DFT results

Crystal & Symmetry & Functional & Remark & Heat of formation [eV per atom] \\
\hline
SrLaGaO4 & I4mm & PBEsol & - & -2.81 \\
AgZnPO4 & I-4 & SevenNet-l3i5 (machine-learned potential) & - & -1.63 \\
Ga$_3$AlP$_2$Sb$_2$ & P3m1, no. 156 & HSE06 & doubtful: it includes the strain energy of another functional's geometry & -0.30 \\
MoRu$_3$Si$_2$ & P4/mmm, no. 123 & PET-OMAD-S (machine-learned potential) & - & -0.52 \\